Computed values

Calculations on La2C2Se [No. 15] with HSE06 yield a calculated band-gap energy of 0.00 eV. Calculations on the (120) surface of MgV2O6 [P-1] with r²SCAN (remark: perhaps lowered by a distortion) yield a surface energy γ of 0.66 J m⁻².